Calculated properties

At the DFT (PBEsol) level, Ca3Cd2 in P-3m1, #164 shows a bulk modulus of 28 GPa.